tetragonal Ta2CrIr (P4/mmm, #123), -1.2% (001) biaxial strain by HSE06 hybrid DFT => frequency of the lowest Γ-point optical mode (negative values denote imaginary frequencies) 113.1 cm^-1
tetragonal CaYPt2 (P4/mmm, #123) by HSE06 hybrid DFT => electronic DOS in a window of about ±0.2 eV centered on the Fermi energy 0.412 states/eV per atom, Fermi velocity averaged over the Fermi surface 6.688 10⁵ m/s, polycrystalline shear modulus in the Voigt-Reuss-Hill approximation 35.93 GPa, Young's modulus (Voigt–Reuss–Hill average) 93.74 GPa, single-crystal elastic constant C11 129.7 GPa, single-crystal elastic constant C12 60.89 GPa